Simulation summary

Compound	Method	Distance to the nearest W atom (at the easiest hop's saddle) [Å]	Height above the clean surface's outermost atom (at the easiest hop's saddle) [Å]	Bader charge (at the easiest hop's saddle) [e]	Magnitude of its Hirshfeld spin moment (at the easiest hop's saddle) [μB]
W(211) with a single W adatom	GGA-PBEsol	2.39	1.08	-0.18	0.00